Dicarbonyl(methylcyclopentadienyl)(nitrosyl)molybdenum adsorbed on a full inhibitor layer of acetic acid (bound by AcOH + NH2* → C2H3O2* + NH3; 4.3 per nm²), less one molecule per cell, on a-Si3N4 slab terminated by NH2 (4.3 nm⁻²) and NH (4.3 nm⁻²) (1.16 nm² cell) was studied in rev-vdW-DF2//r²SCAN+rVV10 (remark: not checked against measurements; one patch of a glass that a learned potential made; the slab has a lower form), where its E_ads of the molecule (negative = bound) equals -0.72 eV. In3 cluster on Mo(110) (lowest heaped or upright form) was studied in r²SCAN+rVV10, where its shortest In-In distance in the cluster equals 2.86 angstrom, its min. distance to a surface molybdenum atom equals 2.71 angstrom, its Σq_Bader over the cluster atoms equals 0.04 e, its Hirshfeld net spin population N↑ − N↓ of the cluster equals 0.0 μ_B and its cluster–substrate binding energy excluding the relaxation of the detached cluster (positive = bound) equals 5.97 eV. Within r²SCAN-D4//ωB97X-D3(BJ), the gas-phase dissociative ionization e⁻ + Mn(CO)3 → Mn(CO)2⁺ + CO + 2 e⁻ (remark: not checked against measurements) is found to have a thermochemical threshold at 0 K of 8.33 eV. Within r2SCAN, an O atom (bonded to 3 In and 1 Ga; 2.90 Å from the defect) at interstitial H (charge -1; as a hydroxyl; nearest metals Ga at 2.4 Å, Ga at 2.5 Å, In at 2.7 Å, Ga at 2.8 Å and In at 3.0 Å) in amorphous In-Ga oxide (In:Ga = 3:1) (remark: not checked against measurements; a learned potential made the glass; it may ionize in a larger cell; metals trap two of the electrons, and in HSE06 such forms are almost never as stable as charge +1; includes a lasting rearrangement of the glass; without the cell's charged background, about 0.2 eV higher per unit of positive charge; with the core hole its sign may differ) is found to have an initial-state chemical shift of the O 1s binding energy from its mean in the defect-free film of 0.02 eV and an O 1s binding energy shift in the initial-state approximation, relative to the same atom without the defect of -0.27 eV. A free-standing [2-1-10] NW (diameter 0.98 nm) of hexagonal Co [P63/mmc] (18 atoms per repeat) was studied in PBEsol (remark: not checked against measurements), where its energy per atom relative to the bulk crystal at 0 K equals 0.775 eV/atom and its excess energy per unit nominal surface area at 0 K equals 2.95 J m-2. Within PBEsol, polar orthorhombic (Pca21) HfO2 with In on 3.12% of the cation sites and Nb on 3.12% of the cation sites (stress-free, one quasi-random Hf30InNbO64 cell, single domain, axis 1 the long one and 3 along the polarization as counted from fluorite) (remark: not checked against measurements) is found to have a stiffness coefficient C44 of 89 GPa, a stiffness coefficient C55 of 90 GPa and a stiffness coefficient C66 of 130 GPa. Within PBE0-D3(BJ)//ωB97X-D3(BJ), gaseous Ru(dmae) (name: (2-dimethylaminoethoxo)ruthenium) (remark: a ground state's spin is unsure) is found to have an Eel(quartet) − Eel(doublet) of 0.06 eV. Within LAK on r²SCAN geometries, an O atom (neighbours Zn at 1.97 Å (which has 4 O), Ga at 1.99 Å (3 O), In at 2.11 Å (6 O), In at 2.43 Å (6 O); 3.01 Å from the defect) at an O vacancy (charge +1; the missing O was bonded to 3 Ga; nearest metals Ga at 1.7 Å, Ga at 2.7 Å, Ga at 3.2 Å, Zn at 3.3 Å and Zn at 3.4 Å) in amorphous oxide with a metal composition of In:Ga:Zn = 1:2:1 (remark: not checked against measurements; a learned potential made the glass; this form is never the stable one in HSE06) is found to have a ¹⁷O isotropic hfcc of -92.0 MHz, a ¹⁷O hyperfine tensor eigenvalue closest to zero of -83.0 MHz, a principal ¹⁷O hyperfine coupling constant of intermediate magnitude of -83.0 MHz and a principal ¹⁷O HFCC (largest in magnitude) of -109 MHz. One CH4 molecule in organosilicate glass (SiCOH) with two methyl groups to three Si (modelled as Si27C18O45H54) (at one cell's lowest site, centred 3.05 Å from the nearest atom of the undisturbed glass, closest contact H to H 2.53 Å, at rest) was studied in r²SCAN+rVV10 (remark: the glass is a bond-switching model), where its 7th highest harmonic eigenfrequency of the guest with the glass immobilised equals 1310 cm⁻¹, its 8th highest harmonic eigenfrequency of the guest with the glass immobilised equals 1300 cm⁻¹, its 9th highest harmonic eigenfrequency of the guest with the glass immobilised equals 1300 cm⁻¹, its 10th highest harmonic eigenfrequency of the guest with the glass immobilised equals 170 cm⁻¹, its 11th highest harmonic eigenfrequency of the guest with the glass immobilised equals 150 cm⁻¹ and its 12th highest harmonic eigenfrequency of the guest with the glass immobilised equals 140 cm⁻¹. An O atom (bonded to 1 In, 1 Ga and 2 Zn; 3.40 Å from the defect) at an O vacancy (charge +2; the missing O was bonded to 3 In; nearest metals In at 2.1 Å, In at 2.2 Å, In at 2.2 Å, Zn at 3.0 Å and In at 3.2 Å) in amorphous InGaZnO4 (a-InGaZnO4) was studied in r2SCAN (remark: not checked against measurements; a learned potential made the glass; without the cell's charged background, about 0.2 eV higher per unit of positive charge; with the core hole its sign may differ), where its initial-state chemical shift of the O 1s binding energy from its mean in the defect-free film equals 0.80 eV and its O 1s binding energy shift in the initial-state approximation, relative to the same atom without the defect equals -0.09 eV. Within HSE06, argon at an interstitial site (Ar_i) in B-Ta2O5 (remark: a lower state may be missing; the carriers may be the host's own; a less sure level; the host's gap is unsure; the guest may have taken a host atom's site; this method missed its lab check) is found to have a (3+/0) thermodynamic transition level above the valence band edge of 1.69 eV and a (3+/0) thermodynamic transition level below the conduction band edge of 3.07 eV. gaseous Al(OAc)2 (name: bis(acetato)aluminium) was studied in ωB97M-V//ωB97X-D3(BJ), where its Al 3s contribution to the orbital from which the electron is removed in vertical ionisation equals 41 %, its Al 3p contribution to the orbital from which the electron is removed in vertical ionisation equals 34 %, its O 2p contribution to the orbital from which the electron is removed in vertical ionisation equals 12 %, its fraction of the orbital vacated by vertical ionization not spanned by the occupied free-atom shells equals 7 % and its r.m.s. radius of the orbital that loses an electron on vertical ionisation equals 1.8 angstrom. Within harmonic transition-state theory on r²SCAN+rVV10//rev-vdW-DF2, the reaction Ti(CH3CH(CH3)O)2(NH)* → Ti(CH3CH(CH3)O)2* + NH* on N/Ti-terminated TiN(100) (remark: the same calculation in rev-vdW-DF2 missed its lab check on barriers) is found to have a log10 of the rate constant of the forward reaction in s⁻¹ at 200 °C of -13.0, a log10 of the rate constant of the forward reaction in s⁻¹ at 300 °C of -8.6, a log10 of the rate constant of the forward reaction in s⁻¹ at 400 °C of -5.5 and a log10(k_rev/s⁻¹) at 300 °C, per site at unit coverages of 6.7. Within r²SCAN+rVV10//rev-vdW-DF2, CH* → C* + H* on the Al-terminated (110) surface of Al3Ti (remark: the same calculation in rev-vdW-DF2 missed its lab check) is found to have an activation barrier relative to the adsorbed reactant of 1.34 eV. Within RPBE//rev-vdW-DF2, the reaction Co(acac)2* → Co(acac)* + acac* on Si-terminated CoSi2(111) (acac: acetylacetonate) (remark: DFT didn't follow the whole path; the reactant is unbound in this method, so this means little) is found to have an activation barrier relative to the adsorbed reactant of 0.35 eV. Within scalar-relativistic r²SCAN, an isolated pair of neutral Zr and Cd atoms (lowest electronic state found, positive if the Cd end is positive) is found to have a net electric dipole at a pair distance of 0.3 Å of -1.62 D, a net electric dipole at a pair distance of 0.35 Å of -2.86 D, a net electric dipole at a pair distance of 0.4 Å of -0.36 D, a net electric dipole at a pair distance of 0.45 Å of -1.32 D, a net electric dipole at a pair distance of 0.5 Å of -2.69 D and a net electric dipole at a pair distance of 0.6 Å of -4.83 D.